Computed values

compound	system	functional	remark	Ga 2p XPS binding energy shift vs. the mean over Ga atoms in the defect-free film [eV]
InGaZnO4 (amorphous, quench rate = 3 K/ps)	Ga atom (neighbours O at 1.88, 1.90, 1.92, 2.06 and 2.19 Å; nearest metal In at 2.95 Å; 3.43 Å from the defect) at an O vacancy (charge +2; the missing O was bonded to 2 In and 2 Ga; nearest metals Ga at 2.0 Å, Ga at 2.3 Å, In at 2.5 Å, In at 2.5 Å and Ga at 3.0 Å)	r2SCAN ΔSCF	not checked against measurements; a learned potential made the glass; without the cell's charged background, about 0.2 eV higher per unit of positive charge	0.68